Pt3SeS3Te2 in P3m1, +2.4% biaxial strain in the (0001) plane, other dimensions held
functional: optB88-vdW
density of states within about 0.2 eV of the Fermi energy: 0.401 states/eV per atom

Ba2AlBiO6 in Fm-3m
functional: r2SCAN+D3(BJ)
electron band mass: 0.14 mₑ

TaWPt6 in P-6m2
functional: PET-OMat-S (machine-learned potential)
remark: without LO-TO splitting
highest Γ-point phonon frequency: 183 1/cm

Li2CdSnTe3Se in Cm
functional: MACE-MPA-0 (machine-learned potential)
G_VRH: 10.50 GPa
Young's modulus E in the Hill approximation: 27.65 GPa
max. Γ phonon freq. (computed cell): 323.6 1/cm
energy of mixing ΔE_mix (reference states: Li2CdSnTe4 and Li2CdSnSe4, both in space group I-42m): 1.367 meV per atom
VRH Poisson's ratio: 0.316
longitudinal sound velocity v_l (polycrystalline): 2.913 km s⁻¹

Sr2Fe2OS2H2 in I4/mmm, same cell size and shape as Sr2Fe2OS2F2
functional: r2SCAN
lowest optical phonon frequency at Γ (imaginary shown as negative): 63.00 1/cm

Mo2SSeTe2 in Pm
functional: LDA+SOC
density of states within about 0.2 eV of the Fermi energy: 0.314 states/eV per atom

Sn3STe5 in P3m1
functional: LDA
V/N: 27.6 Å³ per atom

Pb3ZnSTe3 in R3m
functional: HSE06
formation energy from the elements: -0.37 eV atom⁻¹